1. Hf2STe3 in C2/m, sheet, 1 layer: HSE12 ionization energy 5.1 eV
2. ordered Sr0.75Ca0.25O in Pm-3m: rSCAN calculated band-gap energy 3.8 eV
3. FrOsF6 in R-3, (11-20)-oriented surface, film thickness 12.1 Å: r2SCAN meta-GGA mean nearest-neighbour distance 2.047 Å, film thickness (nucleus to nucleus) 10.88 Å, minimum atomic pair distance r_min 1.879 Å
4. Sr5Cu2O8 in I4/mmm, Ca atom occupying a Sr lattice site (site 2 of 2), 1/15 substitution: HSE06 hybrid DFT ΔE_sub -0.2 eV
5. layered hexagonal MgMoN2, Hf atom occupying a Mo lattice site, dopant: Hf, 5.56%: r2SCAN meta-GGA unit cell dimension a 2.925 Å, c-axis length 10.51 Å, average nearest-neighbor distance at the 6-coordinate dopant site 2.177 Å, relative change in volume per atom 0.875 %
6. TaTi3Cu6Ga2 in Cm: HSE06 hybrid DFT (remark: doubtful) ΔE_f -0.1 eV per atom
7. LaAgF4 in P4/mmm, (101)-oriented surface, film thickness 6.6 Å: vdW-DF-cx CBM depth below vacuum 3.2 eV
8. NbAs2 in C2/m: HSE06 hybrid DFT (remark: doubtful: the cell isn't fully relaxed) calculated electronic gap between occupied and empty levels 0.085 eV